| Compound | Space group | Method | CIELAB lightness L* | CIE 1976 a* coordinate | CIELAB b* (+ yellow, − blue) | Chroma in the CIE L*a*b* colour space |
|---|---|---|---|---|---|---|
| Ag2 Cu15 La2 | R-3m | r2SCAN meta-GGA | 81 | 3 | 5 | 6 |
| N1 Sc2 Sn1 | R-3m | r2SCAN meta-GGA | 77 | -1 | 6 | 6 |
| Co1 Si3 Y1 | Cmmm | r2SCAN meta-GGA | 71 | 1 | -3 | 3 |
| Ge4 Sn2 Te7 | R-3m | r²SCAN+rVV10 | 85 | -2 | 2 | 3 |
| Au2MnAl | Fm-3m | r2SCAN meta-GGA | 78 | 5 | 3 | 6 |
| B2 ScAg | - | r2SCAN meta-GGA | 65 | 9 | -5 | 10 |
| BaNi5Ge2 | Immm | r2SCAN meta-GGA | 79 | 2 | 3 | 4 |
| Bi2 Rh3 Sn1 | Cmcm | r2SCAN meta-GGA | 77 | 3 | 7 | 8 |